DFT (r2SCAN) gives CuLi₂O₃ [P3₁12, trigonal] a magnetic moment of 0.17 μB/atom.
DFT (r2SCAN) gives germanium (Ge) [R-3m, rhombohedral] a magnetic moment of 0.00 μB/atom.
r²SCAN+rVV10 predicts that Sn₂NaCl₅ [I4/mcm, tetragonal] has a magnetic moment of 0.00 μB/atom.
DFT (r2SCAN) predicts that half-Heusler CoVGe has a magnetic moment of 0.00 μB/atom.
DFT (r2SCAN) gives Mn₂MgB₂ [P4/mbm, tetragonal] a magnetic moment of 1.18 μB/atom.
r²SCAN+U predicts that Sr3Ni2O6 [I4/mmm] (remark: the magnetic order is undecided) has a magnetic moment of 0.00 μB/atom.
hybrid DFT (HSE06) predicts that ScRbS₂ [R-3m, rhombohedral] has a magnetic moment of 0.00 μB/atom.
r²SCAN+rVV10 predicts that TiThF₈ [Pm, monoclinic] has a magnetic moment of 0.00 μB/atom.
DFT (r2SCAN) gives Sn₂Ni₃La [P6/mmm, hexagonal] a magnetic moment of 0.17 μB/atom.
r²SCAN+rVV10 gives BaLiN [I4/mmm, tetragonal] a magnetic moment of 0.00 μB/atom.
DFT (r2SCAN) predicts that Os₂BaO₆ [P-31m, trigonal] has a magnetic moment of 0.00 μB/atom.
DFT (r2SCAN) predicts that NiLi₅N₃ [Cm, monoclinic] has a magnetic moment of 0.00 μB/atom.